scalar-relativistic LDA gives a two-atom system of uncharged As and La in free space (lowest electronic state found, classical scattering, repulsive part of the potential, vs. center-of-mass energy) (remark: not checked against measurements) a σm at 100 eV of 5.13 Å², a σm at 300 eV of 3.18 Å², a σm at 1000 eV of 1.74 Å² and a σm at 3000 eV of 0.918 Å².